Computed values

According to vdW-DF-C09, CuCaBr₆ in R3̄ (remark: doubtful: it includes the strain energy of another functional's geometry) has a formation energy per atom of -1.11 eV per atom.